Se4 Sn5 (010) in P2_1/c, thickness t = 8.5 Å
functional: hybrid DFT (HSE06)
work function: 4.47 eV

Co3Sn7 in Im-3m, neutral Co vacancy, 40-atom cell
functional: DFT (r2SCAN)
density of states within about 0.4 eV of the Fermi level: 0.467 states/eV per atom

In3Ga2As4Sb in Cm
functional: PET-OMat-S (machine-learned potential)
lowest optical phonon at the zone centre (negative if imaginary): 47.01 cm⁻¹

Ba2 Pd1 Sr3 (100) in Immm, thickness t = 6.6 Å
functional: DFT (PBEsol)
density of states within about 0.2 eV of the Fermi level: 1.234 states/eV per atom